LAK on r²SCAN geometries gives an O atom (bonded to 2 Ga and 1 Zn at 1.84 to 1.89 Å) in low-density non-crystalline InGaZnO4 (mass density 5.24 g/cm³) (non-defective cell, melt-quench realization 4) (remark: such values missed their lab check; a learned potential made the glass) a ¹⁷O NMR quadrupolar coupling parameter C_Q of 4.66 MHz. detailed balance with unit sticking on optB88-vdW//rev-vdW-DF2 predicts that Al(CH3)2I adsorbed on Mo(321) (remark: the same calculation in rev-vdW-DF2 missed its lab check on binding energies; some starts fell apart, so it may be short-lived) has a log10 of the desorption rate constant in s⁻¹ at 200 °C of -13.1, a log10 of the desorption rate constant in s⁻¹ at 300 °C of -7.6 and a log10 of the desorption rate constant in s⁻¹ at 400 °C of -3.7. PBEsol ΔSCF on r²SCAN+rVV10 geometries predicts that a C atom (in a molecule with no bond to the surface; bonded to 3 H and N; one of 4 alike) of intact adsorbed Zr(NEtMe)4 on am-SiO2 with a surface OH concentration of 4.1 per nm² (adsorption density 0.69 nm⁻²) (remark: not checked against measurements; one small patch, and a learned potential made the glass; the surface is metastable, as it has a lower form; at best metastable, as a reacted form is lower) has a shift in carbon 1s binding energy from that of carbon bonded to 3 H and N in gaseous tetrakis(ethylmethylamino)zirconium of 0.10 eV. transition-state theory on rev-vdW-DF2//r²SCAN+rVV10 gives the reaction Hf(MeCp)2Me(OMe) → Hf(MeCp)2(OMe)* + Me* (Hf(MeCp)2Me(OMe) = methoxo(methyl)bis(methylcyclopentadienyl)hafnium) at a full inhibitor layer of 3-hexyne (bound by hexyne → C6H9* + ½ H2; 3.4 per nm²) on bare W(110) (1.48 nm² cell, gas at 10 Pa) (remark: not checked against measurements; a product has no bond to the surface, and might desorb; with estimated vibrations) a log10 of the site-normalized net reaction rate in s⁻¹ at 150 °C, with competing channels neglected of -32.3, a log10 of the site-normalized net reaction rate in s⁻¹ at 250 °C, with competing channels neglected of -27.1 and a log10 of the site-normalized net reaction rate in s⁻¹ at 350 °C, with competing channels neglected of -23.6. HSE06 ΔSCF on r²SCAN geometries predicts that Sn on Hf's site next to interstitial N in monoclinic HfO2 [P21/c] (charge +3, atom: O with 1 N at 1.43 Å and 3 Hf at 2.31 to 2.36 Å, 1.4 Å from the defect) (remark: such values missed their lab check) has a ΔEB(O 1s) relative to the same site in the perfect lattice of 2.90 eV and an O 1s core-level shift with respect to the site-averaged pristine bulk value of 3.16 eV. HSE06 on r²SCAN geometries predicts that an O atom (bonded to 4 In at 2.11 to 2.37 Å) in a-InGaZnO (In:Ga:Zn = 3:1:1) (non-defective cell, melt-quench realization 3) (remark: such values missed their lab check; a learned potential made the glass) has a ¹⁷O NMR quadrupolar coupling parameter C_Q of 1.18 MHz. DD-PBE0 on HSE06 geometries predicts that the vacancy–Mg complex (V_N–Mg_Si) in β-Si3N4 [P6_3/m] (charge -2, spin 1/2, on the N site with 3 Si at a mean 1.73 Å, about Cs symmetry, nucleus: Si with 3 N at 1.77 to 1.78 Å, 2.95 Å from the atom with the most spin) has a net spin within the atom's Voronoi cell of 0.284 electrons. B2GP-PLYP-D3(BJ)//ωB97X-D3(BJ) predicts that gaseous Cu(NH2) (name: amidocopper) (remark: not checked against measurements) has a vertical ionization potential of 8.49 eV, an adiabatic IE of 7.96 eV, an EA_vert of 0.64 eV, an adiabatic electron affinity of 0.66 eV and a vertical detachment energy (VDE) of the anion of 0.72 eV. PBEsol + Landauer transport gives the Σ59 (553)[1-10] symmetric tilt grain boundary in CsCl-type IrAl (remark: the same calculation in r2SCAN missed its lab check on pure metals' clean boundaries; may not be converged) an areal resistance of 7.99 fΩ m², a mean electron reflection probability of 72.2 % and an area-normalized Landauer conductance of 0.09039 ×10¹⁵ S/m². one-shot HSE06 on r²SCAN+rVV10 orbitals and geometries predicts that a free-standing (001) film of 6 cation layers cut from tetragonal (P42/nmc) ZrO2 (indexed on a 3.6 × 3.6 × 5.2 Å cell, with 1 × (O added as a peroxide) on each face per 26 Å² cell) (remark: this method missed its lab check; the k-mesh can miss a band edge) has a mean bulk-based ionization potential (IP) of the top and bottom surfaces of 8.92 eV. rev-vdW-DF2//r²SCAN+rVV10 predicts that (dimethylamino)trimethylsilane adsorbed on H-terminated Si(110) (one H per top-layer Si atom) (1.25 nm² surface unit cell) (remark: not checked against measurements) has a molecular ΔE_ads (negative for binding) of -0.44 eV. HSE06 hybrid DFT gives Al on Ti's site in tetragonal SrTiO3 [I4/mcm] (charge 0, spin 1/2, about C1 symmetry) (remark: this charge is never the stable one; some of the distortion may be the host's own) a total spin population on the Al atoms of -0.01 electrons, a total spin population on the O atoms of 1.06 electrons, a total spin population on the Sr atoms of -0.01 electrons and a total spin population on the Ti atoms of -0.04 electrons.